{"compound": "CdTe (F-43m) with P on 6.25% of the Te sites (9.0×10²⁰ cm⁻³)", "system": "periodic array of neutral dopants, at the undoped r2SCAN+rVV10 lattice, no spin-orbit coupling", "method": "r2SCAN", "remark": "not checked against measurements", "free holes per dopant": 1}
{"compound": "amorphous In-Ga-Zn oxide (In:Ga:Zn = 2:1:2)", "system": "O atom (bonded to 1 In, 1 Ga and 2 Zn; 3.05 Å from the defect) at interstitial H (charge -1; as H on metal; nearest metals Zn at 1.6 Å, In at 2.1 Å, In at 2.6 Å, In at 3.0 Å and In at 3.4 Å)", "method": "LAK on r2SCAN geometries", "remark": "such values missed their lab check; a learned potential made the glass; usually not the lowest form at this charge", "nuclear quadrupole coupling constant C_Q of ¹⁷O [MHz]": 1.96}
{"compound": "bilayer of a-Al₂O₃ on top of a-InGaZn₄O₇", "system": "Zn atom (bonded to 3 O at 1.97 to 2.07 Å and 1 N at 2.00 Å; bonded to the added N; 3.1 Å into the amorphous InGaZn4O7 from the interface) at an O vacancy with added N (charge +4; spin moment 1 μB; 1.7 Å into the amorphous InGaZn4O7 from the interface) in a stack", "method": "HSE06 ΔSCF", "remark": "atoms' shifts narrowly missed their lab check; one small model of the interface; the mean of any spin-split line; includes a wider rearrangement of the stack; atoms move off their sites", "Zn 2p chemical shift from the average binding energy in the bulk-like region of the amorphous InGaZn₄O₇ in the absence of the defect [eV]": 1.29}
{"compound": "amorphous InZnO_x (In/Zn = 1/1)", "system": "O atom (bonded to 3 In; 3.63 Å from the defect) at an O vacancy (charge +2; the missing O was bonded to 3 In and 1 Zn; nearest metals Zn at 1.8 Å, In at 2.5 Å, In at 2.7 Å, In at 2.7 Å and Zn at 3.0 Å)", "method": "r2SCAN", "remark": "not checked against measurements; a learned potential made the glass; includes a lasting rearrangement of the glass; without the cell's charged background, about 0.2 eV higher per unit of positive charge; with the core hole its sign may differ", "O 1s BE shift (initial state only) vs. mean O BE of the defect-free film [eV]": -0.33, "initial-state ΔBE(O 1s) vs. the same atom without the defect [eV]": -0.22}